- ordered CoSbTe₀.₂₅S₀.₇₅ [P1]: DFT-r2SCAN mixing energy relative to CoSbS and CoSbTe in the P21/c structure 50.14 meV per atom
- ordered CoSbTe₀.₇₅S₀.₂₅ [P1]: OFR2 (remark: doubtful: it includes the strain energy of another functional's geometry) mixing energy relative to CoSbS and CoSbTe in the P21/c structure 41.42 meV per atom